crystal & system & theory & remark & d(C_ads–Mo_surf), shortest [Å] & d(H_ads–Mo_surf), shortest [Å] & d(O_ads–Mo_surf), shortest [Å] & max. C-H bond length (adsorbate) [Å] & d_C–C of the adsorbed species [Å] & C–O bond length in the adsorbate [Å] \\
\hline
Cl-precovered Mo(110) (8.9 Cl per nm²) with adsorbed CH₂CH₂OH & in-plane cell area 1.12 nm² & rev-vdW-DF2 & the layer rearranges into a higher form than its reference, and a lower one may exist & 2.35 & 2.11 & 2.15 & 1.13 & 1.52 & 1.45 \\